Crystal & Symmetry & Case & Method & Remark & Result \\
\hline
Co2FeMn & Immm & (010) face, 8.1 Å film & GGA-PBE & - & mean nearest-neighbour distance 2.424 Å; film thickness t from the outermost nuclear positions 6.507 Å; minimum interatomic distance 2.378 Å \\
Ga2AsSb & P3m1 & (11-20) face, 8.4 Å film & GGA-PBE & - & mean nearest-neighbour distance 2.514 Å; film thickness t from the outermost nuclear positions 7.189 Å; minimum interatomic distance 2.440 Å \\
epsilon-FeSi & P2_13 & (001) face, 4.4 Å film & r²SCAN & doubtful & mean nearest-neighbour distance 2.290 Å; film thickness t from the outermost nuclear positions 2.966 Å; minimum interatomic distance 2.283 Å \\
GaSb & - & (110) face, 6.6 Å film & GGA-PBE & - & mean nearest-neighbour distance 2.687 Å; film thickness t from the outermost nuclear positions 4.915 Å; minimum interatomic distance 2.674 Å \\
Nb3TaO8 & Cmmm & (010) face, 7.0 Å film & GGA-PBE & - & mean nearest-neighbour distance 1.949 Å; film thickness t from the outermost nuclear positions 6.566 Å; minimum interatomic distance 1.876 Å \\
NiZrSi2 & Pmn2_1 & (100) face, 5.8 Å film & GGA-PBEsol & - & mean nearest-neighbour distance 2.427 Å; film thickness t from the outermost nuclear positions 4.121 Å; minimum interatomic distance 2.280 Å \\
GaInAsSb & P3m1 & (11-20) face, 4.3 Å film & GGA-PBEsol & - & mean nearest-neighbour distance 2.511 Å; film thickness t from the outermost nuclear positions 3.159 Å; minimum interatomic distance 2.406 Å \\
Ga4AlAs5 & I-4 & (100) surface, 18.0 Å film & GGA-PBEsol & - & mean nearest-neighbour distance 2.477 Å; film thickness t from the outermost nuclear positions 16.90 Å; minimum interatomic distance 2.437 Å \\
Ga2Y & - & slab model of the (11-20) surface, about 13 Å thick, with Si for the outermost Ga & GGA-PBE & - & mean nearest-neighbour distance 2.672 Å; z_max − z_min of the atomic positions 10.66 Å; distance from a substituent to the closest unsubstituted atom of the slab 2.434 Å \\
LiSbTe2 & P-3m1 & (11-20) surface, 6.4 Å film & GGA-PBEsol & - & mean nearest-neighbour distance 2.879 Å; film thickness t from the outermost nuclear positions 4.088 Å; minimum interatomic distance 2.799 Å \\
RuO2 & P4_2/mnm & (001) face, 6.2 Å film & GGA-PBE & - & mean nearest-neighbour distance 1.871 Å; film thickness t from the outermost nuclear positions 4.568 Å; minimum interatomic distance 1.836 Å \\
L12 Co3Ti & - & (111) face, 4.1 Å film & GGA-PBEsol & doubtful & mean nearest-neighbour distance 2.395 Å; film thickness t from the outermost nuclear positions 2.125 Å; minimum interatomic distance 2.372 Å \\
AlSc3N4 & C2/m & (010) face, 6.2 Å film & r²SCAN & doubtful: the cells may differ in a second way, such as a distortion that only some of them made, so their differences needn't come from the stated change & mean nearest-neighbour distance 1.980 Å \\
corundum-type V2O3 & R-3c & (0001) surface, 4.8 Å film & GGA-PBE & - & mean nearest-neighbour distance 1.835 Å; film thickness t from the outermost nuclear positions 3.636 Å; minimum interatomic distance 1.799 Å \\
MoW2Si6 & Fmmm & (110) face, 7.9 Å film & GGA-PBE & - & mean nearest-neighbour distance 2.475 Å; film thickness t from the outermost nuclear positions 7.421 Å; minimum interatomic distance 2.356 Å \\
ZnPd4Mn & P2_1/m & (010) face, 6.2 Å film & GGA-PBE & not the ground state & mean nearest-neighbour distance 2.582 Å; film thickness t from the outermost nuclear positions 4.210 Å; minimum interatomic distance 2.527 Å \\
Al3Cu2 & P-3m1 & (0001) face, 5.1 Å film & GGA-PBE & - & mean nearest-neighbour distance 2.506 Å; film thickness t from the outermost nuclear positions 3.333 Å; minimum interatomic distance 2.486 Å \\
alpha-SnO & - & nanosheet, 4 layers & PBE+D3(BJ) & - & mean nearest-neighbour distance 2.243 Å; z_max − z_min of the atomic positions 16.69 Å; average interlayer distance d 4.784 Å \\
CoSe & P6_3/mmc & (10-10) face, 12.3 Å film & GGA-PBEsol & - & mean nearest-neighbour distance 2.362 Å; film thickness t from the outermost nuclear positions 11.09 Å; minimum interatomic distance 2.311 Å \\
Al3In & - & slab model of the (0001) surface, about 8 Å thick, with Y for the outermost In & GGA-PBE & - & mean nearest-neighbour distance 2.879 Å; z_max − z_min of the atomic positions 4.862 Å; distance from a substituent to the closest unsubstituted atom of the slab 2.964 Å \\
MoHfCN & P3m1 & (11-20) face, 6.0 Å film & GGA-PBE & - & mean nearest-neighbour distance 2.080 Å; film thickness t from the outermost nuclear positions 4.628 Å; minimum interatomic distance 1.986 Å \\
CrSb2 & Pnnm & (001) face, 4.7 Å film & GGA-PBEsol & not the ground state & mean nearest-neighbour distance 2.623 Å; film thickness t from the outermost nuclear positions 2.962 Å; minimum interatomic distance 2.610 Å \\
In2TeS & Pmn21 & (100) surface, 4.3 Å film & GGA-PBE & - & mean nearest-neighbour distance 2.592 Å; film thickness t from the outermost nuclear positions 3.717 Å; minimum interatomic distance 2.474 Å \\
TiHfO4 & P2/c & (001) face, 5.1 Å film & GGA-PBE & - & mean nearest-neighbour distance 1.922 Å; film thickness t from the outermost nuclear positions 3.585 Å; minimum interatomic distance 1.814 Å \\
Al2Sc2YN5 & C2/m & (100) face, 13.8 Å film & GGA-PBE & - & mean nearest-neighbour distance 2.040 Å; film thickness t from the outermost nuclear positions 12.56 Å; minimum interatomic distance 1.826 Å \\
AlGaAsSb & P3m1 & (11-20) face, 10.6 Å film & GGA-PBE & - & mean nearest-neighbour distance 2.538 Å; film thickness t from the outermost nuclear positions 9.326 Å; minimum interatomic distance 2.419 Å \\
α-cristobalite-like CO2 & - & (001) face, 7.1 Å film & GGA-PBE & - & mean nearest-neighbour distance 1.324 Å; film thickness t from the outermost nuclear positions 7.184 Å; minimum interatomic distance 1.185 Å \\
LaNaOSe & R3m & (11-20) face, 8.0 Å film & GGA-PBE & - & mean nearest-neighbour distance 2.375 Å; film thickness t from the outermost nuclear positions 7.063 Å; minimum interatomic distance 2.174 Å \\
ZnMgTe2 & P3m1 & (11-20) face, 6.6 Å film & GGA-PBEsol & - & mean nearest-neighbour distance 2.633 Å; film thickness t from the outermost nuclear positions 4.900 Å; minimum interatomic distance 2.564 Å \\
NaCl-type HfC & - & (001) face, 18.4 Å film & GGA-PBEsol & - & mean nearest-neighbour distance 2.266 Å; film thickness t from the outermost nuclear positions 16.13 Å; minimum interatomic distance 2.201 Å \\
gamma-MoC & P-6m2 & (11-20) surface, 5.8 Å film & GGA-PBEsol & - & mean nearest-neighbour distance 2.078 Å; film thickness t from the outermost nuclear positions 4.126 Å; minimum interatomic distance 2.018 Å \\
In2GaAl2As5 & Cm & (010) surface, 4.1 Å film & GGA-PBEsol & - & mean nearest-neighbour distance 2.445 Å; film thickness t from the outermost nuclear positions 2.825 Å; minimum interatomic distance 2.399 Å \\